First-principles data

hybrid DFT (HSE06) predicts that monoclinic Cd$_{2}$VO$_{4}$ (No. 12) has a mean interatomic distance between cadmium and its 5 nearest neighbouring atoms of 2.266 Å.